Calculated properties

CdSiAs2 (space group P-4m2, no. 115), In(Si), substituted fraction x = 1/8 | r2SCAN meta-GGA | energy of substitution: -0.68 eV
Co7Ti4Ge6 (space group Im-3m, no. 229), Al(Co) (6-fold site), substituted fraction x = 1/14 | DFT-LDA | electronic DOS in a window of about ±0.4 eV centered on the Fermi energy: 0.850 states/eV per atom
D88 Zr5Si3, Pb(Si), with 8.33% lead | r2SCAN meta-GGA | electronic DOS in a window of about ±0.4 eV centered on the Fermi energy: 0.499 states/eV per atom
CoCu7 (space group P21/m) | r2SCAN meta-GGA (remark: doubtful) | bulk modulus K: 164 GPa
PtRb2Br2I4 (space group I4/mmm, no. 139), Se(Br), substituted fraction x = 1/8 | r2SCAN+D3(BJ) | total spin magnetic moment of the cell: 1 μB | max. atomic spin moment ms: 0.518 μB
WSi5C6 (space group P2, no. 3), B(C) (next to 3 Si and 1 W), substituted fraction x = 1/12 | DFT (PBEsol) | energy of substitution: 0.20 eV
ZnGaSc6 (space group Amm2, no. 38) | DFT (PBEsol) | electronic DOS in a window of about ±0.4 eV centered on the Fermi energy: 1.356 states/eV per atom
Ni2TiHf2 (space group Immm, no. 71), (001) face, film thickness 4.2 Å | r2SCAN meta-GGA | electronic DOS in a window of about ±0.2 eV centered on the Fermi energy: 1.177 states/eV per atom
Tl2ThLi2S4 (space group C2/m, no. 12) | r2SCAN meta-GGA | lattice parameter a: 15.01 angstrom | unit-cell edge length b: 4.173 angstrom | lattice parameter c: 7.513 angstrom
orthorhombic SnMgN2, Nb(Sn), substituted fraction x = 1/8 | SevenNet-l3i5 (machine-learned potential) | energy of substitution: -2.61 eV
monoclinic EuI2, (010) face, film thickness 8.1 Å | r2SCAN meta-GGA | electron affinity (EA): 1.81 eV
Lu2TiO5 (space group Cmcm), (001) surface, 15.4 Å film | vdW-DF | valence band maximum below the vacuum level: 4.43 eV
Zn5Au (space group P2_1/m, no. 11), (010) face, film thickness 4.0 Å | AM05 (remark: doubtful: it includes the strain energy of another functional's geometry) | surface energy σ: 1.54 J m⁻²
Ga2Ni4La2Ca (space group C2/m, no. 12), (010) face, film thickness 4.1 Å | HSE06 hybrid DFT | electronic DOS in a window of about ±0.2 eV centered on the Fermi energy: 0.493 states/eV per atom
ZnNi2Sc (space group P4/mmm, no. 123), v(Ni)⁰, calculated in a cell of 32 atoms | r2SCAN meta-GGA | average outward movement of the atoms coordinating the defect site: -0.030 angstrom | max. displacement of host atoms: 0.057 angstrom
ordered WS1.5Te0.5 (space group P2/m, no. 10) | rev-vdW-DF2 | electron band mass: 0.56 m₀
LiSrBi (space group Pnma) | r2SCAN meta-GGA | calculated bandgap energy: 0.97 eV
ZnCoZr (space group P31m, no. 157), Mn(Co) (9-fold site), substituted fraction x = 1/9 | HSE06 hybrid DFT | electronic DOS in a window of about ±0.4 eV centered on the Fermi energy: 0.570 states/eV per atom
TiLi2N2 (space group P-3m1, no. 164), (11-20) face, film thickness 6.1 Å | DFT (PBEsol) | surface energy σ: 1.53 J m⁻²
Al7Ni4Co3 (space group P4mm, no. 99) | HSE06 hybrid DFT | electronic DOS in a window of about ±0.4 eV centered on the Fermi energy: 0.244 states/eV per atom
W3Ti (space group Fm-3m, no. 225), (110) face, film thickness 4.4 Å | mBEEF | work function Φ: 4.68 eV
RhTi2Si2 (space group P4/mbm, no. 127), (100) face, film thickness 9.1 Å | MACE-MPA-0 (machine-learned potential) | surface energy σ: 2.15 J m⁻²
Pd5Nb (space group C2/m, no. 12), Pt(Pd) (site 2 of 3), with 5% platinum | rev-vdW-DF2 | electronic DOS in a window of about ±0.4 eV centered on the Fermi energy: 0.803 states/eV per atom
cubic GaN, Pt(Ga), substituted fraction x = 1/27 | r2SCAN meta-GGA (remark: doubtful) | max. atomic spin moment ms: 1.133 μB
SnZnRh (space group F-43m, no. 216), (110) face, film thickness 4.3 Å | HSE06 hybrid DFT (remark: doubtful) | electronic DOS in a window of about ±0.2 eV centered on the Fermi energy: 0.268 states/eV per atom
PbYbLi, (11-20) slab, ≈10-Å-thick layer | HSE06 hybrid DFT | calculated bandgap energy: 0.00 eV
AcCsS2 (space group R-3m, no. 166), (11-20) face, film thickness 8.9 Å | HSE06 hybrid DFT | electron affinity (EA): 1.46 eV
ZnCaSe2 (space group Cmmm, no. 65) | DFT (PBEsol) | cell volume per atom: 29.6 Å^3/atom
TiScSr2O6 (space group Fm-3m, no. 225) | DFT (PBEsol) | cell volume per atom: 12.6 Å^3/atom
ordered Sn0.125Ge0.625Si0.25 (space group I-4, no. 82) | r2SCAN meta-GGA | second-order elastic constant C44: 65.23 GPa | VRH Poisson's ratio: 0.205 | estimated Vickers hardness (empirical correlation): 8.064 GPa | longitudinal acoustic velocity (polycrystalline average): 5.482 km/s | polycrystalline shear wave velocity: 3.340 km/s | Debye temperature ΘD from the average sound velocity: 384.4 K
HRhS2 (space group Pmn2_1, no. 31), free-standing 2D crystal, 1L | HSE06+D3 | valence band maximum below the vacuum level: 6.15 eV
Al2GaV5 (space group I4/mmm, no. 139), (100) face, film thickness 9.1 Å | DFT-LDA (remark: doubtful: it includes the strain energy of another functional's geometry) | surface energy σ: 2.26 J m⁻²